TlAgTe(100) on a trigonal SiO$_2$(10$\bar{1}$0) substrate was studied in r2SCAN+rVV10 with HSE06 band edges, where its valence band lineup (film measured from the substrate) equals 4.15 eV and its conduction band lineup (film measured from the substrate) equals -2.84 eV.
Pnma LaYO3(110) on P63/mmc LiNbO2(0001) was studied in r2SCAN+rVV10 with HSE06 band edges, where its valence band lineup (film measured from the substrate) equals -3.08 eV and its conduction band lineup (film measured from the substrate) equals 0.918 eV.
P-3m1 Nd2O2Se(0001) on P-3m1 La2O3(0001) was studied in r2SCAN+rVV10 with HSE06 band edges (remark: 4f levels left out), where its valence band lineup (film measured from the substrate) equals 1.85 eV and its conduction band lineup (film measured from the substrate) equals -0.437 eV.
P63mc CdS(10-10) on F-43m GaAs(111)A, fit 2 was studied in r2SCAN+rVV10 with HSE06 band edges, where its valence band lineup (film measured from the substrate) equals -1.32 eV and its conduction band lineup (film measured from the substrate) equals -0.430 eV.
Within r2SCAN+rVV10 with HSE06 band edges, CaNb$_2$O$_4$(010) on a PtS(110) substrate is found to have a valence band lineup (film measured from the substrate) of 1.08 eV and a conduction band lineup (film measured from the substrate) of 1.61 eV.
Within r2SCAN+rVV10 with HSE06 band edges, monoclinic HfZrO$_4$(10$\bar{2}$) [ferroelectric hafnia (210)] on a BiNbO$_4$(010) substrate is found to have a valence band lineup (film measured from the substrate) of -0.388 eV and a conduction band lineup (film measured from the substrate) of 1.19 eV.
rhombohedral GeTe(11$\bar{2}$0) on a Cs$_2$P$_3$(100) substrate was studied in r2SCAN+rVV10 with HSE06 band edges, where its valence band lineup (film measured from the substrate) equals -0.0187 eV and its conduction band lineup (film measured from the substrate) equals -0.702 eV.
Rb$_2$TeCl$_6$(100) on a hexagonal CdSe(11$\bar{2}$0) substrate, lattice match 2 was studied in r2SCAN+rVV10 with HSE06 band edges, where its valence band lineup (film measured from the substrate) equals -0.879 eV and its conduction band lineup (film measured from the substrate) equals 0.739 eV.
P42/mmc PtS(112) on Cmcm Ta3N5(001) was studied in r2SCAN+rVV10 with HSE06 band edges, where its valence band lineup (film measured from the substrate) equals 0.618 eV and its conduction band lineup (film measured from the substrate) equals -0.0504 eV.
Within r2SCAN+rVV10 with HSE06 band edges, Fm-3m CsF(100) on I-42m Ag2BaGeS4(001) is found to have a valence band lineup (film measured from the substrate) of -2.60 eV and a conduction band lineup (film measured from the substrate) of 3.11 eV.
KCl(110) on a CdAs$_2$(110) substrate was studied in r2SCAN+rVV10 with HSE06 band edges, where its valence band lineup (film measured from the substrate) equals -3.16 eV and its conduction band lineup (film measured from the substrate) equals 2.52 eV.
Within r2SCAN+rVV10 with HSE06 band edges, tetragonal HfO$_2$(001) on a Cr$_2$O$_3$(0001) substrate is found to have a valence band lineup (film measured from the substrate) of -2.04 eV and a conduction band lineup (film measured from the substrate) of -0.278 eV.
Ba$_2$PCl(10$\bar{1}$4) on a Sc$_2$Si$_2$O$_7$(010) substrate was studied in r2SCAN+rVV10 with HSE06 band edges, where its valence band lineup (film measured from the substrate) equals 3.66 eV and its conduction band lineup (film measured from the substrate) equals -0.910 eV.
Cu$_2$CdGeTe$_4$(110) on a c-BN(110) substrate was studied in r2SCAN+rVV10 with HSE06 band edges, where its valence band lineup (film measured from the substrate) equals 2.65 eV and its conduction band lineup (film measured from the substrate) equals -2.61 eV.
TaRuSb(110) on a Si(110) substrate was studied in r2SCAN+rVV10 with HSE06 band edges, where its valence band lineup (film measured from the substrate) equals -0.347 eV and its conduction band lineup (film measured from the substrate) equals -0.216 eV.
SrY$_2$O$_4$(001) on a TlBr(110) substrate was studied in r2SCAN+rVV10 with HSE06 band edges, where its valence band lineup (film measured from the substrate) equals -1.32 eV and its conduction band lineup (film measured from the substrate) equals 2.13 eV.